{"compound": "adsorbed Al(C2H5)2F on the Al-terminated ZrAl3(110) slab in the D0₂₃ structure", "method": "r2SCAN+rVV10//rev-vdW-DF2", "remark": "the same calculation in rev-vdW-DF2 missed its lab check on binding energies; some starts fell apart, so it may be short-lived", "adsorption free energy in the harmonic approximation at 200 °C and 10 Pa [eV]": -0.53, "adsorption free energy in the harmonic approximation at 300 °C and 10 Pa [eV]": -0.24, "adsorption free energy in the harmonic approximation at 400 °C and 10 Pa [eV]": 0.05}
{"compound": "unsupported 6-cation-layer HfO2 (101) slab cleaved from the tetragonal P42/nmc phase", "system": "indexed on a 3.6 × 3.6 × 5.2 Å cell, with 2 H2O taken up on each face, doped with 2 N for O and 1 O vacancy per 45 Å² cell, dopants in the second cation layer at the face with the lower vacuum level before doping", "method": "LDA on r2SCAN+rVV10 geometries", "remark": "not checked against measurements; includes the doped film's leaving its phase; sensitive to the arrangement of H", "Δ(ΔE_vac) on doping (higher minus lower vacuum-level face of the undoped film) [eV]": 0.17}
{"compound": "ZnO (zinc(II) oxide)", "system": "nitrogen substitutional on oxygen complexed with a zinc vacancy (N_O–V_Zn), charge -2, Cs symmetry, local vibrational mode: the highest of 3", "method": "r2SCAN", "fractional contribution of the defect's nitrogen atom to the kinetic energy of the mode": 0.86, "higher of the kinetic energy distribution (KED) fractions for the 2 zinc atoms 1.90 Å from the defect's nitrogen": 0.04, "lower of the kinetic energy distribution (KED) fractions for the 2 zinc atoms 1.90 Å from the defect's nitrogen": 0.04, "angle between the c axis and the displacement of the defect N atom [°]": 88}
{"compound": "interstitial Ir in amorphous GeSe2", "system": "total cell charge 0, mean over cells of the lowest-energy site", "method": "r2SCAN+rVV10 on r2SCAN geometries", "remark": "not checked against measurements; a learned potential made the glass; the guest binds to a flaw of the glass in some cells", "insertion energy relative to bulk Ir [eV]": -0.43, "insertion energy relative to an isolated Ir atom [eV]": -8.01}